Calculated properties

formula, symmetry, system, method, remark, result
GaAlN2, P3m1, (0001)-plane biaxial strain: -0.8%, PBE, without LO-TO splitting, top zone-centre optical mode 691 cm-1
IrPt2NiSi2, R-3m, -, PBE, -, calculated bandgap 0.00 eV
bunsenite (nickel(II) oxide), -, (110)-plane biaxial strain: -1.6%, rigid-ion Morse (force field), not the ground state, elastic strain energy 5.890 meV/atom; mean in-plane normal stress in the tension-positive convention -6.563 GPa
Ge4SSeTe2, Pm, -, optB88-vdW, -, average electron effective mass 0.35 m_0